Calculated properties

Within PBE, cuprite-type silver oxide (+1.5% axial strain in the [110] direction) is found to have a lowest ω_opt(Γ) (< 0 if imaginary) of 37.57 cm⁻¹.